Compound	Case	Theory	Remark	Result
clean (110) surface of RuAl	Cl atom (in Cl4Ta; bonded to Ta, and to Ru of the surface) of reacted TaCl5 (split into Cl4Ta (on Al and Ru) and Cl (on Al and Ru)), adsorbed at a surface density of 1.00 × 10¹⁴ per cm²	PBEsol ΔSCF on r2SCAN+rVV10 geometries	not checked against measurements; other products may be lower	core-level Cl 2p3/2 binding-energy shift (relative to Cl bonded to Ta in gaseous TaCl5, a mean over 5 such atoms, after adding the adsorbate-free surface's work function) -2.27 eV
bare 4H-SiC(11-20)	Cl atom (in Cl3Si; bonded to Si, and to Si of the surface) of reacted SiCl4 (split into Cl3Si (on C and Si) and Cl (on Si)), coverage 0.93 per nm²	PBEsol ΔSCF on r2SCAN+rVV10 geometries	not checked against measurements; other products may be lower	core-level Cl 2p3/2 binding-energy shift (relative to Cl bonded to Si in gaseous SiCl4) -0.67 eV
am-Al2O3 with a surface F concentration of 7.2 at./nm²	Cl atom (in Cl2HSi; bonded to Si; one of 2 alike) of reacted SiHCl3 (split into Cl2HSi (on O) and Cl (on Al)), adsorbed at a surface density of 0.90 × 10¹⁴ per cm²	HSE06 ΔSCF on r2SCAN+rVV10 geometries	not checked against measurements; one small patch, and a learned potential made the glass; the surface is metastable, as it has a lower form; other products may be lower	core-level Cl 2p3/2 binding-energy shift (relative to Cl bonded to Si in gaseous SiHCl3) -0.46 eV
Ir(111)-(2×2) with 0.25 ML of O in fcc sites	Cl atom (in Cl4Nb; bonded to Nb, and to Ir of the surface; Cl-Nb 2.82 Å, Cl-surface Ir 2.41 Å) of reacted NbCl5 (split into Cl4Nb (on Ir and O) and Cl (on Ir)), adsorbed at a surface density of 0.98 × 10¹⁴ per cm²	r2SCAN ΔSCF on r2SCAN+rVV10 geometries	not checked against measurements; other products may be lower	core-level Cl 2p3/2 binding-energy shift (relative to Cl bonded to Nb in gaseous NbCl5, a mean over 5 such atoms, after adding the adsorbate-free surface's work function) -2.68 eV; initial-state part of the Cl 2p3/2 shift (relative to Cl bonded to Nb in gaseous NbCl5, a mean over 5 such atoms, after adding the adsorbate-free surface's work function) -0.08 eV; final-state (screening) part of the Cl 2p3/2 shift (relative to Cl bonded to Nb in gaseous NbCl5, a mean over 5 such atoms, after adding the adsorbate-free surface's work function) -2.60 eV